Simulation summary

Compound; Case; Functional; Remark; Result
a Ga dangling bond (backed by three N) with added S near the interface of SiO2 on the polar faces of GaN; 0.7 Å into the GaN from interface 1, the Ga face, (0001), of GaN against SiO2; HSE06; "one site in one model; one charge is only metastable; a lower structure may be missing; the passivant also bonds to other atoms; the passivant doesn't stay bonded at the defect; the defect moves or rebonds away from this site; includes a wider rearrangement of the stack; its rebonding leaves an atom further out short of a bond; its depth differs with its charge; this method missed its lab check"; defect transition level (+4/+3) above EV of GaN -2.35 eV
an N vacancy with added O near the interface of HfO2 on GaN(0001); 1.5 Å into the GaN from interface 1, the Ga face, (0001), of GaN against HfO2; r2SCAN; "one site in one model; one charge is only metastable; its depth differs with its charge; the same calculation in HSE06 missed its lab check"; defect transition level (+1/-1) above EV of GaN 2.50 eV
V_GaH_2 complex near the Al₂O₃/GaN(0001) interface; 0.8 Å inside GaN from interface 1, Al₂O₃/GaN on the (0001) Ga face; HISS; "one site in one model; includes a wider rearrangement of the stack; the same calculation in HSE06 missed its lab check"; "defect transition level (+5/+4) above EV of GaN 0.80 eV; defect transition level (+4/+3) above EV of GaN 0.95 eV; defect transition level (+3/0) above EV of GaN 1.34 eV; defect transition level (+3/-1) above EV of GaN 1.38 eV"
N vacancy with added H near the interface of Si₃N₄ on the polar faces of GaN; interface 1, GaN (0001) (Ga face)/amorphous Si₃N₄, d = 1.5 Å into the Si₃N₄; HISS; "one site in one model; the passivant doesn't stay bonded at the defect; the defect moves or rebonds away from this site; the same calculation in HSE06 missed its lab check"; defect transition level (+2/0) above EV of GaN 2.07 eV